Simulation summary

rhombohedral Sr2PBr [R-3m, #166]
functional: AMSET without the carriers' screening of phonons (r2SCAN's bands fitted to HSE06's, with spin-orbit coupling)
POP share of the total hole scattering rate at 900 K (pure crystal): 93 %
thermoelectric power factor (PF) anisotropy ratio, best/worst axis, with hole doping optimized for the best axis (AMSET, T = 900 K): 26.7
AMSET best-axis power factor S²σ at optimal hole doping at 900 K: 6.2 μW/(cm K²)
σ (p = 10¹⁹ cm⁻³, 900 K, AMSET): 1 S/cm
μh (p = 10¹⁹ cm⁻³, 900 K, AMSET): 0.0 cm²/Vs

low-pressure magnesium boron nitride
functional: AMSET without the carriers' screening of phonons (r2SCAN's bands fitted to HSE06's, with spin-orbit coupling)
POP share of the total hole scattering rate at 900 K (pure crystal): 93 %
thermoelectric power factor (PF) anisotropy ratio, best/worst axis, with hole doping optimized for the best axis (AMSET, T = 900 K): 82.4
AMSET best-axis power factor S²σ at optimal hole doping at 900 K: 6.4 μW/(cm K²)
σ (p = 10¹⁹ cm⁻³, 900 K, AMSET): 1 S/cm
μh (p = 10¹⁹ cm⁻³, 900 K, AMSET): 1 cm²/Vs